Crystal & Space group & System & Method & Result & experiment \\
\hline
CrNbCN & R3m & fixed TiNbCN cell & GGA-PBE & mean Fermi velocity ⟨v_F⟩ 3.888 10⁵ m/s; largest local spin magnetic moment μ_spin 2.184 μ_B & - \\
Ti8CN7 & Cmmm & under biaxial strain of +1% in the (001) plane & rSCAN & density of states within about 0.4 eV of the Fermi energy 0.394 states/eV per atom & - \\
Ge3N4 & I-43d & - & PW91 & ΔE_f 0.05 eV per atom & Ge3N4 (phase not stated): formation enthalpy -15.7 kcal/mol (298 K) \\
iridium platinum nickel silicide (IrPt2NiSi4) & Pm & under biaxial strain of +0.5% in the (010) plane & GGA-PBEsol & density of states within about 0.2 eV of the Fermi energy 0.247 states/eV per atom; E_strained − E_unstrained 0.588 meV atom⁻¹; average in-plane stress (σ_xx + σ_yy)/2 (tensile > 0) 1.184 GPa & - \\
vanadium platinum sulfide (VPtS4) & P-3m1 & fixed SnPtS4 cell & DFT-LDA & net spin moment 0.18 μ_B/atom & - \\
ordered In0.75Ga0.25Te & P3m1 & - & PBE+D3(BJ) & atomic volume 34.0 Å³ per atom & - \\
niobium tungsten titanium oxide (NbWTi2O8) & Cm & under biaxial strain of +1% in the (001) plane & r²SCAN & a-axis lattice constant 12.64 Å; unit-cell edge length b 3.887 Å; unit-cell parameter c 6.573 Å; ρ 5.501 g cm⁻³; avg. NN distance r_NN 1.901 Å; distance from titanium to the closest atom in its first coordination shell 1.738 Å & - \\
GeHf2N4 & Pm & - & mBJ & conduction-band effective mass 0.49 m0 & - \\